Simulation summary

formula & system & method & remark & Si-O distance at the transition state (a bond that the reaction forms) [Å] & Si-Hf distance at the transition state (a bond that the reaction forms) [Å] & Si-Si distance at the transition state (a bond that the reaction breaks) [Å] & lower bound on the transition state's imaginary frequency [cm-1] \\
\hline
amorphous HfO$_{2}$ surface bearing 6.7 OH groups per nm² & reaction Si3H8 → SiH2(SiH3)* + SiH3*, 1.19 nm² of surface per supercell & r²SCAN+rVV10 & one patch of a glass that a learned potential made; other bonds change too & 1.74 & 3.20 & 2.54 & 73 \\